Simulation summary

crystal; case; theory; result
intermediate of the gas-phase reaction Si(CH3)3(N(CH3)2) + Si(NH2)4 → Si(CH3)3(NH2) + Si(NH2)3(N(CH3)2); "singlet, with both the old and the new bonds; second reactant: a molecular model of an amino group; surface modeled: silicon nitride"; ωB97X-D3(BJ); "Si-N distance (shorter bond that the reaction breaks) 1.90 Å; Si-N Mayer bond order (shorter bond that the reaction breaks) 0.73; Si-N distance (longer bond that the reaction breaks) 1.92 Å; Si-N Mayer bond order (longer bond that the reaction breaks) 0.82; Si–N distance for the shorter bond formed in the reaction 1.95 angstrom; Mayer bond order (MBO) of the shorter Si–N bond made in the reaction 0.64"
second reaction intermediate for cleavage of the Si–N bond in SiF3-NHSiH3 (silicon nitride cluster model) by HF2⁻ in aqueous solution; "3 further explicit waters, etchant at 1 mol/L, associative path; at this point: adduct"; B3LYP-D4/C-PCM; Si–N distance to the leaving group 1.816 angstrom